1. polar orthorhombic (Pca21) ZrO2 with Y on 12.5% of the cation sites and compensating vacancies on 3.12% of the O sites, (001) film at -2% biaxial strain, one quasi-random Zr28Y4O62 cell: DFT-PBEsol (remark: not checked against measurements; a more distorted form of the stress-free polar phase is lower; linear only in small fields) mean static relative permittivity at constant strain 32.0, out-of-plane static relative permittivity of the film, strain-clamped 49.6, clamped static relative permittivity along a (long axis) 20.5, strain-clamped static dielectric constant ε_bb 25.9, low-frequency dielectric constant along [001], the polar axis, at constant strain 49.6
2. anatase TiO2:B,H (1 B replacing Ti, 1 interstitial H, 16-formula-unit cell), lowest arrangement found, stress-free, space group P1, the ideal anatase cell's axes a ≤ b, single domain at 0 K and fixed strain: r2SCAN+rVV10 with PBEsol's Born charges and ε∞ (remark: this method missed its lab check) average total (electronic + ionic) dielectric constant 43.1, static κ along the a axis 53.3, static dielectric constant along b 51.0, static dielectric constant along c 25.0
3. rutile TiO2 with 4 P for Ti and 1 Ti vacancy in 12 formula units, lowest arrangement found, stress-free, space group C2, the ideal rutile cell's axes a ≤ b, single domain at 0 K and fixed strain: DFT-PBEsol (remark: the same calculation in r2SCAN+rVV10 missed its lab check; the rutile cell is partly reconstructed; undoped rutile TiO2 comes out much too soft) average total (electronic + ionic) dielectric constant 22.4, static κ along the a axis 21.5, static dielectric constant along b 22.7, static dielectric constant along c 23.2
4. (101)-oriented TiO2/SiO2 superlattice in the rutile structure, 3 and 1 cation planes in turn, stress-free, space group P21/c, the ideal rutile cell's axes, single domain at 0 K and fixed strain: DFT (LDA) (remark: the same calculation in r2SCAN+rVV10 missed its lab check; undoped rutile TiO2 comes out much too soft) average total (electronic + ionic) dielectric constant 79.7, zero-frequency relative permittivity along the layer normal 70.5, static κ along the a axis 75.6, static dielectric constant along b 92.5, static dielectric constant along c 70.9
5. tetragonal (P42/nmc) HfO2 doped with Ca on 3.12% of the cation sites, with compensating vacancies on 1.56% and uncompensated vacancies on 1.56% of the O sites, stress-free, one quasi-random Hf31CaO62 cell: DFT (LDA) (remark: the same calculation in r2SCAN+rVV10 missed its lab check; the tetragonal cell is distorted, and is tetragonal only on average) mean static relative permittivity at constant strain 33.9, ε_min^S (static, smallest principal value) 21.8, middle principal static relative permittivity at fixed strain 35.2, largest principal static dielectric constant at fixed strain 44.8
6. ZrO2 (polar orthorhombic Pca2₁) doped with Eu on 12.5% of the cation sublattice and charge-balanced by vacancies on 3.12% of O sites, stress-free, one quasi-random Zr28Eu4O62 cell: hybrid DFT (HSE06) (remark: a more distorted form of the stress-free polar phase is lower) mean static relative permittivity at constant strain 26.1, clamped static relative permittivity along a (long axis) 20.8, strain-clamped static dielectric constant ε_bb 26.3, low-frequency dielectric constant along [001], the polar axis, at constant strain 31.3
7. monoclinic (P21/c) HfO2 with La on 12.5% of the cation sites and F on 6.25% of the anion sites, stress-free, one quasi-random Hf28La4O60F4 cell: DFT (r2SCAN) mean static relative permittivity at constant strain 19.1, ε_min^S (static, smallest principal value) 16.9, middle principal static relative permittivity at fixed strain 18.8, largest principal static dielectric constant at fixed strain 21.6
8. perovskite CaTiO3:Ce (1 Ce_Ti per 8 f.u.), stress-free, space group P1, pseudocubic axes a ≤ b ≤ c, single domain at 0 K and fixed strain: r2SCAN+rVV10 with PBEsol's Born charges and ε∞ (remark: this method missed its lab check; the cell is polar, so this may be a frozen ferroelectric's response; r2SCAN+rVV10 overestimates undoped CaTiO3's permittivity) average total (electronic + ionic) dielectric constant 63.7, static κ along the a axis 68.1, static dielectric constant along b 63.5, static dielectric constant along c 59.4
9. polar orthorhombic (Pca21) ZrO2 with Al on 6.25% of the cation sites and H on 3.12% of the anion sites, stress-free, one quasi-random Zr30Al2O62H2 cell: DFT-PBEsol mean static relative permittivity at constant strain 26.3, clamped static relative permittivity along a (long axis) 21.8, strain-clamped static dielectric constant ε_bb 28.4, low-frequency dielectric constant along [001], the polar axis, at constant strain 28.8
10. polar orthorhombic (Pca21) Hf0.75Zr0.25O2 with Gd on 6.25% of the cation sites and compensating vacancies on 1.56% of the O sites, stress-free, one quasi-random Hf23Zr7Gd2O63 cell: r2SCAN+rVV10 mean static relative permittivity at constant strain 22.0, clamped static relative permittivity along a (long axis) 19.3, strain-clamped static dielectric constant ε_bb 23.3, low-frequency dielectric constant along [001], the polar axis, at constant strain 23.5
11. rutile-type TiO2 with 1 substitutional In on the Ti sublattice and 1 interstitial H per 16-formula-unit cell, lowest arrangement found, stress-free, space group P1, the ideal rutile cell's axes a ≤ b, single domain at 0 K and fixed strain: r2SCAN+rVV10 with PBEsol's Born charges and ε∞ (remark: this method missed its lab check; the rutile cell can't hold a distortion that may lower it; the cell is polar, so this may be a frozen ferroelectric's response; undoped rutile TiO2 comes out much too soft) average total (electronic + ionic) dielectric constant 208, static κ along the a axis 145, static dielectric constant along b 163, static dielectric constant along c 317
12. Al/Mo co-substituted Pca2₁ HfO2 (Al on 12.5% of cation sites, Mo on 6.25% of cation sites), stress-free, one quasi-random Hf26Al4Mo2O64 cell: DFT (LDA) mean static relative permittivity at constant strain 23.9, clamped static relative permittivity along a (long axis) 19.3, strain-clamped static dielectric constant ε_bb 27.1, low-frequency dielectric constant along [001], the polar axis, at constant strain 25.3
13. HfO2 (polar orthorhombic Pca2₁) doped with Lu on 6.25% of the cation sublattice and charge-balanced by vacancies on 1.56% of O sites, (111) film at +2% biaxial strain, one quasi-random Hf30Lu2O63 cell: DFT (r2SCAN) (remark: not checked against measurements) mean static relative permittivity at constant strain 24.7, out-of-plane static relative permittivity of the film, strain-clamped 22.6, ε_∞ (mean) 4.63, clamped static relative permittivity along a (long axis) 20.3, strain-clamped static dielectric constant ε_bb 26.3, low-frequency dielectric constant along [001], the polar axis, at constant strain 27.6
14. monoclinic Hf0.75Zr0.25O2, space group P21/c, doped with magnesium (3.12% of cation sites) and containing 1.56% compensating oxygen vacancies, stress-free, one quasi-random Hf23Zr8MgO63 cell: r2SCAN+rVV10 mean static relative permittivity at constant strain 17.5, ε_min^S (static, smallest principal value) 14.7, middle principal static relative permittivity at fixed strain 18.2, largest principal static dielectric constant at fixed strain 19.5
15. ZrO2 in the monoclinic P21/c phase with Al on 12.5% of the cation sites, charge-compensating O vacancies on 3.12% of the O sites and the dopants clustered together on neighbouring sites, stress-free, Zr28Al4O62 cell: hybrid DFT (HSE06) mean static relative permittivity at constant strain 19.5, ε_min^S (static, smallest principal value) 16.8, middle principal static relative permittivity at fixed strain 18.6, largest principal static dielectric constant at fixed strain 23.1